{"compound": "a-In–Ga–Zn–O with cation ratio In:Ga:Zn = 2:1:1", "system": "Ga atom (bonded to 4 O; 3.45 Å from the defect) at an O vacancy (charge 0; the missing O was bonded to 2 In and 2 Zn; nearest metals In at 1.3 Å, In at 1.8 Å, Zn at 2.3 Å, Zn at 2.7 Å and Ga at 3.5 Å)", "method": "r²SCAN", "remark": "such values missed their lab check; a learned potential made the glass; includes a lasting rearrangement of the glass", "quadrupole coupling C_Q of ⁷¹Ga [MHz]": -29.7, "field-gradient asymmetry η": 0.36}
{"compound": "a-InGaZnO4 (low density, 5.53 g/cc)", "system": "Ga atom (neighbours O at 1.86, 1.89 and 1.92 Å; H at 1.54 Å; nearest metal Ga at 2.75 Å; 1.54 Å from the defect) at an O vacancy holding one H (charge -1; as H on metal; the missing O was bonded to 3 In and 1 Ga; nearest metals Ga at 1.9 Å, In at 2.6 Å, In at 2.7 Å, In at 3.1 Å and Ga at 3.2 Å)", "method": "HSE06 on r2SCAN geometries", "remark": "such values missed their lab check; a learned potential made the glass; metals trap two of the electrons, and in HSE06 such forms are almost never as stable as charge +1; includes a lasting rearrangement of the glass", "quadrupole coupling C_Q of ⁷¹Ga [MHz]": -34.5, "field-gradient asymmetry η": 0.41}
{"compound": "amorphous In-Ga-O with In:Ga = 1:1", "system": "Ga atom (bonded to 4 O at 1.77 to 1.90 Å), non-defective cell, melt-quench realization 4", "method": "HSE06 on r2SCAN geometries", "remark": "such values missed their lab check; a learned potential made the glass", "quadrupole coupling C_Q of ⁷¹Ga [MHz]": -22.4}
{"compound": "a-In–Ga–Zn–O with cation ratio In:Ga:Zn = 1:2:1", "system": "Ga atom (bonded to 5 O; 2.45 Å from the defect) at interstitial H (charge -1; as a hydroxyl; nearest metals Zn at 2.3 Å, Ga at 2.4 Å, Zn at 2.9 Å, In at 2.9 Å and Ga at 3.0 Å)", "method": "r²SCAN", "remark": "such values missed their lab check; a learned potential made the glass; metals trap two of the electrons, and in HSE06 such forms are almost never as stable as charge +1; includes a lasting rearrangement of the glass", "quadrupole coupling C_Q of ⁷¹Ga [MHz]": -13.6, "field-gradient asymmetry η": 0.84}
{"compound": "amorphous In-Ga-Zn oxide (In:Ga:Zn = 1:3:6)", "system": "Ga atom (bonded to 4 O; 2.50 Å from the defect) at interstitial H (charge +1; as a hydroxyl; nearest metals Zn at 2.4 Å, Ga at 2.4 Å, Ga at 2.5 Å, Ga at 2.5 Å and Zn at 2.6 Å)", "method": "HSE06 on r2SCAN geometries", "remark": "such values missed their lab check; a learned potential made the glass; includes a lasting rearrangement of the glass", "quadrupole coupling C_Q of ⁷¹Ga [MHz]": 23.5}
{"compound": "amorphous In-Ga-O with In:Ga = 1:2", "system": "Ga atom (bonded to 4 O; 2.63 Å from the defect) at an O vacancy holding two H (charge 0; as two H on metals; the missing O was bonded to 1 In and 2 Ga; nearest metals Ga at 1.9 Å, In at 2.4 Å, In at 3.1 Å, Ga at 3.3 Å and Ga at 3.4 Å)", "method": "LAK on r2SCAN geometries", "remark": "such values missed their lab check; a learned potential made the glass; includes a lasting rearrangement of the glass", "quadrupole coupling C_Q of ⁷¹Ga [MHz]": -10.7}
{"compound": "a-In–Ga–Zn–O with cation ratio In:Ga:Zn = 2:1:3", "system": "Ga atom (bonded to 5 O; to 4 O without the defect; 2.77 Å from the defect) at interstitial H (charge +1; as a hydroxyl; nearest metals Zn at 2.3 Å, Zn at 2.3 Å, Zn at 2.7 Å, Zn at 2.7 Å and Ga at 2.8 Å)", "method": "HSE06 on r2SCAN geometries", "remark": "such values missed their lab check; a learned potential made the glass", "quadrupole coupling C_Q of ⁷¹Ga [MHz]": 13.3}
{"compound": "a-In–Ga–Zn–O with cation ratio In:Ga:Zn = 1:3:2", "system": "Ga atom (bonded to 4 O at 1.79 to 1.86 Å) (the lower in coupling of 2 such), non-defective cell, melt-quench realization 1", "method": "r²SCAN", "remark": "such values missed their lab check; a learned potential made the glass", "quadrupole coupling C_Q of ⁷¹Ga [MHz]": -17.8, "field-gradient asymmetry η": 0.69}
{"compound": "amorphous Ga2O3", "system": "Ga atom (bonded to 4 O; 2.60 Å from the defect) at an O vacancy (charge +2; the missing O was bonded to 3 Ga; nearest metals Ga at 2.4 Å, Ga at 2.5 Å, Ga at 2.6 Å, Ga at 3.5 Å and Ga at 3.5 Å)", "method": "HSE06 on r2SCAN geometries", "remark": "such values missed their lab check; a learned potential made the glass; includes a lasting rearrangement of the glass", "quadrupole coupling C_Q of ⁷¹Ga [MHz]": 15.6}
{"compound": "amorphous Ga-Zn-O with Ga:Zn = 5:1", "system": "Ga atom (bonded to 4 O at 1.81 to 1.88 Å), non-defective cell, melt-quench realization 2", "method": "LAK on r2SCAN geometries", "remark": "such values missed their lab check; a learned potential made the glass", "quadrupole coupling C_Q of ⁷¹Ga [MHz]": -16.6}
{"compound": "amorphous Ga-Zn-O with Ga:Zn = 1:1", "system": "Ga atom (bonded to 4 O; 3.15 Å from the defect) at an O vacancy (charge +2; the missing O was bonded to 1 Ga and 3 Zn; nearest metals Zn at 2.0 Å, Zn at 2.3 Å, Zn at 2.5 Å, Ga at 3.2 Å and Ga at 3.2 Å)", "method": "HSE06 on r2SCAN geometries", "remark": "such values missed their lab check; a learned potential made the glass; includes a lasting rearrangement of the glass; the sign means little, as η is near 1", "quadrupole coupling C_Q of ⁷¹Ga [MHz]": 17.9}
{"compound": "a-In–Ga–Zn–O with cation ratio In:Ga:Zn = 3:1:1", "system": "Ga atom (bonded to 4 O; to 5 O without the defect; 2.52 Å from the defect) at interstitial H (charge -1; as a hydroxyl; nearest metals Zn at 2.5 Å, Ga at 2.5 Å, Zn at 2.5 Å, In at 2.6 Å and In at 2.8 Å)", "method": "HSE06 on r2SCAN geometries", "remark": "such values missed their lab check; a learned potential made the glass; it may ionize in a larger cell; metals trap two of the electrons, and in HSE06 such forms are almost never as stable as charge +1; includes a lasting rearrangement of the glass", "quadrupole coupling C_Q of ⁷¹Ga [MHz]": 22.4}
{"compound": "amorphous In-Ga-O with In:Ga = 1:5", "system": "Ga atom (bonded to 5 O; 3.69 Å from the defect) at an O vacancy holding one H (charge +1; as H on metal; the missing O was bonded to 3 Ga; nearest metals Ga at 2.0 Å, Ga at 2.2 Å, Ga at 2.7 Å, Ga at 3.0 Å and Ga at 3.3 Å)", "method": "HSE06 on r2SCAN geometries", "remark": "such values missed their lab check; a learned potential made the glass; includes a lasting rearrangement of the glass", "quadrupole coupling C_Q of ⁷¹Ga [MHz]": -9.4}
{"compound": "a-In–Ga–Zn–O with cation ratio In:Ga:Zn = 1:1:2", "system": "Ga atom (bonded to 4 O at 1.82 to 1.87 Å), non-defective cell, melt-quench realization 5", "method": "r2SCAN with semicore states", "remark": "such values missed their lab check; a learned potential made the glass; the sign means little, as η is near 1", "quadrupole coupling C_Q of ⁷¹Ga [MHz]": -8.3}
{"compound": "amorphous In-Ga-Zn oxide (In:Ga:Zn = 2:3:1)", "system": "Ga atom (bonded to 4 O at 1.83 to 1.90 Å), defect-free, quenched sample 2", "method": "HSE06 on r2SCAN geometries", "remark": "such values missed their lab check; a learned potential made the glass", "quadrupole coupling C_Q of ⁷¹Ga [MHz]": 11.3}
{"compound": "amorphous In-Ga-Zn oxide (In:Ga:Zn = 4:1:1)", "system": "Ga atom (bonded to 4 O; to 5 O without the defect; 2.31 Å from the defect) at an O vacancy (charge +2; the missing O was bonded to 2 In, 1 Ga and 1 Zn; nearest metals Ga at 2.3 Å, In at 2.3 Å, In at 2.5 Å, Zn at 2.7 Å and In at 3.6 Å)", "method": "r²SCAN", "remark": "such values missed their lab check; a learned potential made the glass; includes a lasting rearrangement of the glass", "quadrupole coupling C_Q of ⁷¹Ga [MHz]": -8.1, "field-gradient asymmetry η": 0.51}
{"compound": "amorphous In-Ga-Zn oxide (In:Ga:Zn = 1:1:4)", "system": "Ga atom (neighbours O at 1.85, 1.87 and 1.89 Å; H at 1.56 Å; nearest metal In at 2.83 Å; 1.56 Å from the defect) at an O vacancy holding one H (charge -1; as H on metal; the missing O was bonded to 1 Ga and 3 Zn; nearest metals Ga at 1.7 Å, Zn at 2.0 Å, Zn at 2.5 Å, Zn at 2.6 Å and Zn at 3.3 Å)", "method": "r²SCAN", "remark": "such values missed their lab check; a learned potential made the glass; it may ionize in a larger cell; metals trap two of the electrons, and in HSE06 such forms are almost never as stable as charge +1; includes a lasting rearrangement of the glass", "quadrupole coupling C_Q of ⁷¹Ga [MHz]": -24.1, "field-gradient asymmetry η": 0.40}
{"compound": "a-In–Ga–Zn–O with cation ratio In:Ga:Zn = 4:2:3", "system": "Ga atom (bonded to 4 O at 1.79 to 1.94 Å), non-defective cell, melt-quench realization 6", "method": "r2SCAN with semicore states", "remark": "such values missed their lab check; a learned potential made the glass; the sign means little, as η is near 1", "quadrupole coupling C_Q of ⁷¹Ga [MHz]": -28.4}
{"compound": "amorphous In-Ga-Zn oxide (In:Ga:Zn = 1:4:1)", "system": "Ga atom (neighbours O at 1.86, 1.87 and 1.88 Å; H at 1.62 Å; nearest metal Ga at 3.01 Å; 1.62 Å from the defect) at an O vacancy holding one H (charge -1; as H on metal; the missing O was bonded to 3 Ga; nearest metals Ga at 1.8 Å, Ga at 2.2 Å, Ga at 2.4 Å, Ga at 2.8 Å and Zn at 3.2 Å)", "method": "r²SCAN", "remark": "such values missed their lab check; a learned potential made the glass; it may ionize in a larger cell; metals trap two of the electrons, and in HSE06 such forms are almost never as stable as charge +1", "quadrupole coupling C_Q of ⁷¹Ga [MHz]": 17.8, "field-gradient asymmetry η": 0.63}
{"compound": "amorphous In-Ga-Zn oxide (In:Ga:Zn = 3:1:2)", "system": "Ga atom (bonded to 4 O; 2.29 Å from the defect) at an O vacancy (charge +2; the missing O was bonded to 1 In, 2 Ga and 1 Zn; nearest metals Zn at 2.0 Å, In at 2.1 Å, Ga at 2.2 Å, Ga at 2.3 Å and In at 3.7 Å)", "method": "LAK on r2SCAN geometries", "remark": "such values missed their lab check; a learned potential made the glass; includes a lasting rearrangement of the glass", "quadrupole coupling C_Q of ⁷¹Ga [MHz]": 29.9}